At the PBEsol level, NbW₂Se₂Te₄ (space group P3m1) shows a near-Fermi-level density of states (DOS, window half-width ≈ 0.2 eV) of 0.448 states/eV per atom.